## GaAs (111)A (clean, 2x2 reconstruction), neutral B atom on Ga's site, 1.66 nm² slab cell
r2SCAN+rVV10 results
Bader charge of the B atom (in the top atomic layer): 0.09 e
Bader charge of the B atom (in the third atomic layer): 0.24 e
Bader charge of the B atom (in the fifth atomic layer): 0.25 e